First-principles data

When tetragonal Ca₂LaGaO [P4/mmm] is calculated with r²SCAN, the field gradient Vzz (Ca) is -2.93 ×10²¹ V/m², the field gradient's asymmetry (Ca) is 0.32, the quadrupole coupling size (Ca) is 2.89 MHz, the highest NQR line (Ca) is 0.613 MHz, the field gradient Vzz (La) is -3.91 ×10²¹ V/m² and the field gradient's asymmetry (La) is 0.00. We ran HSE on orthorhombic TlFeF₃ [Cmmm] and found that its sizes of the largest moments within atomic spheres (Fe) is 3.50 μB.